Computed values

| Formula | Space group | Case | Method | Remark | Result | measured |
|---|---|---|---|---|---|---|
| monoclinic HfSe3TeZr | Pm | nanosheet, number of layers: 2 | PBE+D3(BJ) | - | average nearest-neighbor distance 2.703 angstrom; thickness between the outermost atoms 9.746 angstrom; average spacing between neighboring layers 6.292 angstrom | - |
| monoclinic AlCu3In2O6 | C2/m | - | GGA-PBEsol | - | formation enthalpy -1.45 eV atom⁻¹ | - |
| LaSi2TaO8 | I-4m2 | - | GGA-PBEsol | - | C33 452.3 GPa; C44 59.73 GPa; Poisson's ratio νH in the Hill approximation 0.336; polycrystalline longitudinal sound velocity 6.979 km s⁻¹; S-wave velocity of the polycrystalline material 3.470 km s⁻¹; elastic Debye temperature θD 510.1 K | - |
| ZnSnN2 | R3m | (11-20) surface, 5.1 Å film | GGA-PBE | - | ionization energy 5.25 eV | - |
| trigonal CGe5Si6 | P3m1 | - | GGA-PBEsol | - | electronic density of states near the Fermi level (within about 0.4 eV) 0.086 states/eV per atom | - |
| orthorhombic Ag2Se (disilver selenide) | Cmcm | - | HSE06@PBE | doubtful: the step to a band edge, which was taken from another method's bands, may not hold here | calculated electronic band gap 1.13 eV | Ag2Se (P212121): band gap = 0.08 eV (293 K) |
| orthorhombic HfO8Ti2Zr(100) surface | Imm2 | t_film = 10.1 Å | r2SCAN meta-GGA | - | CBM depth below vacuum 5.30 eV | - |
| rhombohedral AuGaLi4Mg2(11-20) surface | R3m | t_film = 11.5 Å | WC | doubtful | electronic density of states near the Fermi level (within about 0.2 eV) 0.375 states/eV per atom | - |
| tetragonal Na3PS4 | P-421c | - | r²SCAN+D3(BJ) | - | hole effective mass (harmonic mean over directions) 1.050 m_0 | - |
| baddeleyite-type titanium(IV) oxide | P21/c | - | GGA-PBEsol | - | cell length a 4.784 angstrom; unit-cell parameter b 4.866 angstrom; length of lattice vector c 5.004 angstrom | - |
| rhombohedral GaInO3 | R3 | Zn_In center (3-fold site), 25% Zn substitution | PBE+U | - | total magnetization of the cell 1 μ_B; largest on-site spin moment 0.129 μ_B | - |
| rutile molybdenum(IV) oxide(100) surface | - | t_film = 11.7 Å | GGA-PBE | - | average nearest-neighbor distance 1.974 angstrom; slab thickness between the outermost nuclei 11.35 angstrom; minimum interatomic distance 1.915 angstrom | - |
| CuPt-ordered InP0.5As0.5 | - | Li_i^0 center, 28-atom host supercell | r2SCAN meta-GGA | - | largest host-atom relaxation distance 0.072 angstrom | - |
| trigonal Al2Si | P-3m1 | - | PBE+D3 | doubtful: it includes the strain energy of another functional's geometry | formation enthalpy 0.14 eV atom⁻¹ | - |
| tetragonal BaNi2As2 | I4/mmm | (100) surface, 8.2 Å film | GGA-PBEsol | - | electronic density of states near the Fermi level (within about 0.2 eV) 0.845 states/eV per atom | - |
| monoclinic Ir3O8Rh | P2/m | N_i^0 center, relative to the pure elements, supercell of 24 atoms | MACE-MPA-0 (machine-learned potential) | - | formation enthalpy 3.82 eV | - |